Computed values

amorphous In-Zn oxide (In:Zn = 1:2), Zn atom (bonded to 5 O; 3.29 Å from the defect) at interstitial H (charge -1; as H on metal; nearest metals Zn at 1.6 Å, In at 2.0 Å, Zn at 2.3 Å, Zn at 2.8 Å and In at 3.3 Å) by LAK on r2SCAN geometries (remark: such values missed their lab check; a learned potential made the glass; usually not the lowest form at this charge) -> quadrupole coupling C_Q of ⁶⁷Zn 12.7 MHz
gas-phase reaction Mo(OEt)6 → Mo(OH)(OEt)5 + C2H4 by ωB97M-V//PBE0-D3(BJ) (remark: not checked against measurements) -> activation enthalpy at 298 K (one step) 250.8 kJ/mol, Gibbs energy of activation at 298 K and 1 bar (one step) 248 kJ/mol, Gibbs energy of activation at 500 K and 1 bar (one step) 247 kJ/mol, Gibbs energy of activation at 700 K and 1 bar (one step) 245 kJ/mol
CuCl2 (001) surface, reaction Cu* + N2H4(g) → Cu(N2H4)* at a top Cu atom (originally bonded to 4 Cl), surface unit cell of 1.67 nm² by rev-vdW-DF2//r2SCAN+rVV10 (remark: not checked against measurements; a lower magnetic state may exist; a state may be metastable; its electronic state is in doubt) -> reaction energy of the ligand's uptake -0.76 eV
hydroxylated monoclinic HfO2(-111) surface (2.3 terminal OH/nm², 2.3 bridging OH/nm²), N atom (bonded to H and 2 C; donating an H bond to O) of intact adsorbed pyrrole, surface coverage 0.76 nm⁻² by r2SCAN ΔSCF on r2SCAN+rVV10 geometries (remark: not checked against measurements) -> core-level N 1s binding-energy shift (relative to N bonded to H and 2 C in gaseous pyrrole) -1.05 eV, initial-state part of the N 1s shift (relative to N bonded to H and 2 C in gaseous pyrrole) 0.44 eV, final-state (screening) part of the N 1s shift (relative to N bonded to H and 2 C in gaseous pyrrole) -1.49 eV
isolated Ir adatom on the clean (010) surface of NiSi (space group Pnma, shortest axis b) by r2SCAN+rVV10 (remark: the adatom is metastable, as it's lower once it enters or rearranges the surface; the thin slab distorts; the surface is metastable, as it has a lower form) -> distance to the nearest Si atom (at its lowest site) 2.30 Å, height above the clean surface's outermost atom (at its lowest site) 0.48 Å, Bader charge (at its lowest site) -1.60 e, magnitude of its Hirshfeld spin moment (at its lowest site) 0.00 μB
a free-standing (111) film of 5 cation layers cut from monoclinic (P21/c) Hf0.5Zr0.5O2, Hf and Zr in alternate planes, with 1 HCl taken up on each face per 49 Å² cell by LDA on r2SCAN+rVV10 geometries (remark: not checked against measurements) -> surface energy (mean of both faces, relative to the crystal and free HCl at 0 K) 0.87 J/m², energy relative to the bulk monoclinic (P21/c) phase and free HCl at 0 K 266.0 meV per cation, energy change from the bare film (per HCl taken up, negative if favorable) -2.166 eV
bare W(110), Cl atom (bonded to 3 W of the surface; one of 4 alike) of the adsorbed product of the step MoCl3* → MoCl2* + Cl* (earlier: MoCl5 dissociates at its bond to Cl, then the fragment gives Cl to the face), coverage 0.88 per nm² by r2SCAN on r2SCAN+rVV10 geometries (remark: one Cl had left the Mo atom beforehand, which the equation doesn't show; the product may have lower forms) -> Bader charge of Cl (ground state) -0.63 e, Bader charge of Cl (with the core hole, counting its charge) -0.12 e, adsorbate's gain of Bader electrons with the core hole (which overstates the charge transfer) 0.58, range of the initial-state Cl 2p3/2 shifts over the like atoms (highest less lowest) 0.14 eV
formation of PtH(CH3)2(NH2)(CO) from Pt(CH3)2(CO) and NH3 by gas-phase oxidative addition by CCSD(T)//ωB97X-D3(BJ) (remark: the same calculation in ωB97M-V missed its lab check on activation energies; its basis overbinds saddles with such heavy atoms, so the barrier is probably too low) -> activation enthalpy at 298 K (from separated reactants, singlet path) 83.3 kJ/mol
the reaction SiHCH3* → CH3* + SiH* on Si-terminated TiSi(210) (axes b < c < a) by RPBE//rev-vdW-DF2 (remark: not checked against measurements) -> reaction energy (each species adsorbed separately) 1.03 eV
bare Ru(0001) surface, reaction Ru(EtCp)2 → C14H17Ru* + H* (by C-H scission; Ru(EtCp)2 = bis(ethylcyclopentadienyl)ruthenium) at a full inhibitor layer of ethanethiol (bound by EtSH → C2H5S* + ½ H2; 6.3 per nm²), less one molecule per cell,, 1.57 nm² surface unit cell by r2SCAN+rVV10 (remark: not checked against measurements) -> reaction energy (from the separated reactants to the adsorbed products) -0.04 eV
Ruddlesden-Popper Sr2TiO4 with 2 Ca for Sr in 4 formula units, lowest arrangement found, stress-free, space group Cm, the ideal Ruddlesden-Popper cell's axes a ≤ b by PBEsol (remark: the same calculation in PBEsol on the r2SCAN+rVV10 structure missed its lab check; its symmetry isn't settled) -> optical permittivity along a 5.13, optical permittivity along b 5.14, optical permittivity along c 4.83
oxidative attack of peracetic acid on the Ge–Si bond of Ge(SiH3)(OH)2–SiH3 (a cluster mimicking SiGe) in aqueous medium, extra explicit H2O: 3, etchant: 1 mol/L, path: alternative to lowest found, mechanism: multistep oxidation by r2SCAN-D4/SMD//B3LYP-D4 (remark: this method missed its lab check; ωB97M-V's barriers for Ge and SiGe are far above those from measured etch rates) -> Gibbs energy barrier at 25 °C (largest rise from the reactants or any minimum reached first) 67.0 kJ/mol